First-principles data

At the optB88-vdW//r²SCAN+rVV10 level, the reaction [C6H7N]* + HfCl4 → [C6H7N]·HfCl4 at a full inhibitor layer of aniline (bound by aniline → aniline*; 3.3 per nm²) on amorphous HfO2 bearing 6.7 fluorine atoms per square nanometer (1.19 nm² supercell) (remark: not checked against measurements; one patch of a glass that a learned potential made; the slab has a lower form) shows a reaction energy with the products still adsorbed, referenced to the separated reactants of -0.46 eV and a ΔE_r for non-interacting reactants going to non-interacting products of 0.97 eV.

At the transition-state theory on rev-vdW-DF2//r²SCAN+rVV10 level, the reaction Mo(PhEt)2 → Mo(PhEt)* + PhEt (Mo(PhEt)2 = bis(ethylbenzene)molybdenum) on O-covered TiN(111) (1 ML O in the sites the next N layer would occupy), 1/3 of the O carrying H (at a gas pressure of 10 Pa, in a 1.62 nm² simulation cell) (remark: this method missed its lab check on sticking probabilities; from a constrained structure, not a true saddle; its electronic state is in doubt; with estimated vibrations) shows a log10 of the net turnover frequency in s⁻¹ at 150 °C, neglecting competing reactions of -23.0, a log10 of the net turnover frequency in s⁻¹ at 250 °C, neglecting competing reactions of -18.9, a log10 of the net turnover frequency in s⁻¹ at 350 °C, neglecting competing reactions of -16.0 and a log10 of the net turnover frequency in s⁻¹ at 450 °C, neglecting competing reactions of -13.9.